Simulation summary

formula, space group, case, theory, strain energy per atom [meV/atom], average in-plane stress (σ_xx + σ_yy)/2 (tensile > 0) [GPa]
MgGeO₃ ilmenite, -, -3% biaxial strain in the (10-10) plane, r2SCAN, 20.83, -11.88
Al₂NP, "R3m, No. 160", -1.2% biaxial strain in the (0001) plane, rev-vdW-DF2, 3.356, -2.932